Simulation summary

Within HSE06 with spin-orbit coupling, K2HgSnTe4 (I-42m) is found to have a HSE06 overall share of conduction-band-edge spins along a single axis of 50 %, a HSE06+SOC band gap indirectness (E_dir − Eg) of 0.37 eV and a ΔE_valley (VBM, HSE06) of 0.000 meV. Within HSE06 with spin-orbit coupling, (NH4)2Pb2BiTe3F3 (R3m) is found to have a HSE06 overall share of conduction-band-edge spins along a single axis of 50 %, a ΔE_valley (VBM, HSE06) of 0.000 meV and a HSE06+SOC band gap indirectness (E_dir − Eg) of 0.02 eV. Within HSE06 with spin-orbit coupling, Pb2BiAuS4 (Cm) is found to have a HSE06 overall share of conduction-band-edge spins along a single axis of 58 %, a ΔE_valley (VBM, HSE06) of 0.000 meV and a HSE06+SOC band gap indirectness (E_dir − Eg) of 0.14 eV.